First-principles data

| compound | case | theory | remark | Mo-Cl bond length in the transition state (breaking bond) [Å] | imaginary frequency of the transition state (magnitude, rigid slab) [cm⁻¹] | Q_ads^TS (Bader, net) [e] | ZPE correction to the forward barrier [eV] |
|---|---|---|---|---|---|---|---|
| surface reaction MoOCl₄_ads → MoOCl₃_ads + Cl_ads on Mo(321) with 7.2 × 10¹⁴ cm⁻² of preadsorbed CO | slab area 1.11 × 10⁻¹⁴ cm² per cell | rev-vdW-DF2 | the layer rearranges into a higher form than its reference, and a lower one may exist | 2.92 | 74 | -1.95 | -0.02 |
| cleavage of MoCl₄* into MoCl₃* + Cl* on a Mo₃Si(110) slab terminated by Si and pre-covered by 3.7 N(CH₃)₂ per nm² | slab area 1.35 × 10⁻¹⁴ cm² per cell | rev-vdW-DF2 | the layer rearranges into a higher form than its reference, and a lower one may exist; the search may have missed a lower arrangement of the layer | 3.29 | 52 | -1.50 | -0.02 |